Calculated properties

- splitting of the germanium model compound GeH2(OH)-GeH3 at the Ge-Ge bond by the OH⁻ anion in water, 1 M etchant, 3 more waters treated explicitly, associative channel: ωB97M-V/SMD//B3LYP-D4 (remark: this method missed its lab check) ΔG_PC relative to isolated reactants (T = 25 °C) 13.0 kJ/mol
- N2 adsorbed on Ru(0001) precovered with 1.9 (EtCp) per nm², 1.59 nm² cell: optB88-vdW//rev-vdW-DF2 (remark: the same calculation in rev-vdW-DF2 missed its lab check on clean surfaces; the clean surface's cell may differ in width) shift in adsorption energy vs. the clean surface (positive if weaker) -0.13 eV
- wurtzite GaN (P63mc), vacancy of Ga next to a vacancy of N, in its lowest form at each charge: DD-r²SCAN (remark: not checked against measurements) minimum eigenvalue of the elastic dipole tensor P(q = -1), electron chemical potential at the VBM (positive for a defect that expands the host) -6.6 eV, elastic dipole tensor, middle principal component, q = -1, E_F at VBM, positive if the defect expands the lattice -2.4 eV, highest principal component of the elastic dipole tensor, P_max (charge state -1, Fermi level at the valence band maximum, positive for expansion of the host) 1.4 eV
- gaseous W(CO)4(N2), name: tetracarbonyl(dinitrogen)tungsten: binary-encounter-Bethe (BEB) theory on Hartree-Fock orbitals with an ωB97M-V threshold (remark: not checked against measurements; its ionization threshold is unsure; Hartree-Fock's electronic state may differ from DFT's) rate coefficient for ionization by electron impact (Maxwell–Boltzmann distribution, k_BT_e = 2 eV) 1.1e-15 m³/s, rate coefficient for ionization by electron impact (Maxwell–Boltzmann distribution, k_BT_e = 3 eV) 6e-15 m³/s, rate coefficient for ionization by electron impact (Maxwell–Boltzmann distribution, k_BT_e = 5 eV) 2.8e-14 m³/s, rate coefficient for ionization by electron impact (Maxwell–Boltzmann distribution, k_BT_e = 10 eV) 1.3e-13 m³/s
- gaseous FeO(OH)2, name: dihydroxooxoiron: CCSD(T)//ωB97X-D3(BJ) (remark: not checked against measurements; a ground state's spin is unsure) adiabatic ionisation potential (AIP) 10.11 eV
- normal Si-Si bond in the near-interface region of SiO2 on (001)-oriented Si (model 2), 1.9 Å into the Si from interface 1, total charge 0, reaction: Si-Si + H2 → Si-H + H-Si: r2SCAN (remark: one path at one site in one model; not checked against measurements) energy barrier from the initial state to the transition state 1.84 eV, backward barrier 1.90 eV, energy difference between final and initial states, E_f − E_i -0.06 eV
- an adlayer of Cp on Al/Ni-terminated NiAl(110), 0.94 nm² cell: rev-vdW-DF2 (remark: a forced packing, past saturation) work function at a coverage of 6.4 per nm² 4.02 eV, layer-averaged Bader charge of the adsorbates at a surface density of 6.4 nm⁻² -0.57 e
- amorphous Al2O3 with 7.2 OH/nm², reaction BuPO3H2 → O2P(OH)Bu* + H* (by O-H scission; BuPO3H2 = butylphosphonic acid), slab cell with a surface area of 1.11 nm²: r²SCAN+rVV10 (remark: not checked against measurements; one patch of a glass that a learned potential made; other bonds change too; the slab has a lower form) reaction energy to the adsorbed products relative to the separated reactants (annealed surface) -2.26 eV
- hydrogen adatom on silicon (111) whose top-layer atoms each carry one chlorine atom, coverage 0.87 per nm², reacted: HCl (with Cl from the surface, unbound): RPBE-D3//r²SCAN+rVV10 (remark: not checked against measurements; other products may be lower) reaction energy for chemisorption from the gas, with reaction at the surface (negative = exothermic) -0.75 eV
- one added water molecule (whole or as two hydroxyls) in amorphous In-Zn oxide (In:Zn = 1:5), at a site beside a void where it rests at charge 0 as two hydroxyls, with O bonded to Zn at 2.03 Å, Zn at 2.07 Å, In at 2.19 Å, and O bonded to Zn at 1.96 Å, Zn at 1.96 Å, Fermi level at the conduction band minimum, against water vapour: HSE06 (relaxed in HSE06) (remark: a learned potential made the glass; not checked against measurements, and a related check on crystals missed; without dispersion; one site in one model) ΔE_f (charge 0) -1.06 eV
- substitutional N at the O site in amorphous Ga2O3, charge 0, with N bonded to Ga at 1.89 Å, Ga at 1.92 Å, Ga at 2.05 Å, Ga at 2.20 Å: r2SCAN (remark: a learned potential made the glass) net atomic charge of that N from Bader analysis -1.25 e
- N on O's site in amorphous Ga-Zn oxide (Ga:Zn = 1:2), at an O site originally bonded to Zn at 1.96 Å, Zn at 1.97 Å, Zn at 1.99 Å, Zn at 2.00 Å, Fermi level at the conduction band minimum, against ½N2 and ½O2: HISS (remark: a learned potential made the glass; not checked against measurements, and a related check on crystals missed; a single hole may be bound too weakly; one site in one model) ΔE_f (charge 0) 4.85 eV
- the aqueous cleavage of the Si-O bond of SiH(OH)2-OSiH3 (a cluster model of hydrogen silsesquioxane) by HF, 3 further explicit waters, etchant at 1 mol/L, associative path: ωB97M-V/SMD//B3LYP-D4 (remark: this method missed its lab check) electronic energy of the reactant complex relative to the isolated reactants -37.7 kJ/mol, relative electronic energy of TS1 (Si–F formation and H transfer, separated reactants set to zero) -4.8 kJ/mol, electronic energy of formation of the first intermediate (adduct) from the isolated reactants -30.0 kJ/mol, E_el(TS2, H transfer) − E_el(separated reactants) -20.1 kJ/mol, ΔE_elec of INT2 (adduct) vs. separated reactants -29.0 kJ/mol, electronic energy of the third transition state (Si–O bond breaking) with respect to the separated reactants -27.3 kJ/mol
- Co(acac)3 adsorbed on Al/Co-terminated CoAl(110), acac: acetylacetonate: r²SCAN+rVV10//rev-vdW-DF2 (remark: the same calculation in rev-vdW-DF2 missed its lab check; the slab's lower magnetic state isn't used) E_ads (negative if bound) -2.81 eV, reaction energy to form it from solid cobalt and gaseous CH4, H2O and H2 14.87 eV
- an isolated pair of neutral N and Cr atoms, lowest electronic state found, classical scattering by the repulsive part of the potential, N striking Cr at rest, by laboratory energy: scalar-relativistic r²SCAN (remark: not checked against measurements) nuclear stopping cross section at 127 eV 79.8 eV Å², nuclear stopping cross section at 381 eV 144 eV Å², nuclear stopping cross section at 1269 eV 227 eV Å², nuclear stopping cross section at 3808 eV 278 eV Å²
- dissociative ionization of gas-phase S(O)H2 by electron impact to give H2S⁺ + O + 2e⁻: r²SCAN-D4//ωB97X-D3(BJ) (remark: not checked against measurements) thermodynamic threshold (T = 0 K) 13.20 eV
- OH-terminated α-cristobalite SiO2(101) bearing 4.9 single Si–OH groups per square nanometer, Hf atom (in C2H7HfO3; bonded to 3 O, and to 2 O of the surface) of the adsorbed product of the step O-Hf(OMe)3* + H2O → O-Hf(OH)(OMe)2* + MeOH (earlier: Hf(OMe)4 monomer binds at O-H and loses OMe as MeOH), areal coverage of 0.61 per square nanometer: HSE06 ΔSCF on r²SCAN+rVV10 geometries (remark: its lab check passed, but had no case like this; its calibration, in a metal, may not carry over; the product may have lower forms; less sure for a transition metal in a compound) Hf 4f7/2 binding energy (referenced to the vacuum level of the adsorbate-free surface, calibrated to one measured line) 22.42 eV
- OSiO/t-MoSi2(112) (Si-terminated): rev-vdW-DF2 (remark: the surface itself rearranges) minimum bond length from adsorbed-species oxygen to surface silicon 1.79 Å, minimum bond length from adsorbed-species silicon to surface molybdenum 2.34 Å, shortest Si(adsorbate)–Si(surface) bond length 2.49 Å, maximum O-Si bond length within the adsorbate 1.66 Å
- wurtzite ZnO with Na on 8.33% of the cation sites and In on 8.33% of the cation sites, stress-free, one quasi-random Zn40Na4In4O48 cell: r²SCAN+rVV10 mean Z*_⊥(O), perpendicular to c -2.07 e, mean c-axis Born effective charge of O -2.10 e
- the gas-phase ion-pair formation e⁻ + GeCl2(NH2) → GeCl(NH2)⁺ + Cl⁻ + e⁻: B2GP-PLYP-D3(BJ)//ωB97X-D3(BJ) (remark: not checked against measurements) thermodynamic threshold (T = 0 K) 7.86 eV
- an isolated pair of neutral F and Cr atoms, lowest electronic state found, relative to the separate atoms: scalar-relativistic LDA (remark: not checked against measurements) two-body interaction energy at 1.5 Å separation -4.754 eV
- TiSi2 (Fddd), Mo on Si's site, with a the shortest axis and c the longest: r²SCAN + defect scattering theory (remark: not checked against measurements) average residual resistivity per at.% over crystal directions, dilute limit 29.1 μΩ cm per at.%, dilute-limit defect resistivity per at.% for current along a 28.5 μΩ cm per at.%, residual resistivity increase per at.% of defects along [010], dilute limit 27.3 μΩ cm per at.%, c-axis residual resistivity per atomic percent in the dilute limit 31.6 μΩ cm per at.%
- a free-standing (-111) film of 5 cation layers cut from monoclinic (P21/c) ZrO2, with 4 × (O added as a peroxide) on each face per 44 Å² cell: r²SCAN+rVV10 (remark: not checked against measurements) effective coordination number (ECoN) of cation layer 1, counted from the surface (average of the two surfaces) 7.5, effective coordination number (ECoN) of cation layer 2, counted from the surface (average of the two surfaces) 6.8, effective coordination number (ECoN) of cation layer 3, counted from the surface (average of the two surfaces) 6.8
- aqueous cleavage of the Si-O bond of Si(OCH3)2(CH=CH2)-OCH3 by acid hydrolysis with H3O⁺, 1 M etchant, 3 more waters treated explicitly, associative channel: DLPNO-CCSD(T)/CBS//B3LYP-D4 plus ωB97M-V/SMD solvation (remark: this method missed its lab check; the change with temperature is unreliable; probably too high, as the hydronium must stay beside the bond) log10 of the Eyring rate constant per bond (s⁻¹) at 80 °C and 1 M etchant -0.7, log10 of the Eyring rate constant per bond (s⁻¹) at 160 °C and 1 M etchant 0.1